DFT results

monoclinic ZrO2 in P21/c, Ir on Zr's site, charge 0, spin 1/2, about C1 symmetry, nucleus: Zr with 7 O at 2.05 to 2.26 Å, 3.2 Å from the atom with the most spin
functional: DD-PBE0 on HSE06 geometries
remark: hardly checked against measurements for such a metal; the isotropic part lacks core polarization
axial hyperfine parameter b of ⁹¹Zr (defined by A∥ = a + 2b): -1.47 MHz